aqueous [Mn(C3H4N2)(OH)(H2O)4]⁺ ion, octahedral, sextet, ligand bound by 1 ring N, protonated at ring N; ligand, in any protonation state: pyrazole | B3LYP-D4/C-PCM with 12 explicit outer waters | mean bond length from Mn to the ligand's ring N 2.238 Å | mean bond length from Mn to hydroxide 2.118 Å | mean bond length from Mn to water 2.275 Å | number of hydrogen bonds donated to the outer waters 10 | number of hydrogen bonds accepted from the outer waters 5